Within r2SCAN+rVV10, monoclinic Cs₂SiSe₄ (space group C2/m, no. 12) is found to have an averaged Cs self-IFC of 26 N/m, an averaged Si self-IFC of 260 N/m and an averaged Se self-IFC of 115 N/m. Within DFT-r2SCAN, monoclinic cesium dihydrogen phosphite (CsH₂PO₃) (space group P2₁/c, no. 14) is found to have an averaged Cs self-IFC of 33 N/m, an averaged H self-IFC of 180 N/m, an averaged P self-IFC of 991 N/m and an averaged O self-IFC of 375 N/m. Within DFT-r2SCAN, tetragonal CaZn₂Al₂ (space group I4/mmm, no. 139) is found to have an averaged Ca self-IFC of 62 N/m, an averaged Zn self-IFC of 94 N/m and an averaged Al self-IFC of 90 N/m. rhombohedral NaBa₃IrO₆ (space group R3̄c, no. 167) was studied in DFT-r2SCAN, where its averaged Na self-IFC equals 64 N/m, its averaged Ba self-IFC equals 104 N/m, its averaged Ir self-IFC equals 612 N/m and its averaged O self-IFC equals 139 N/m.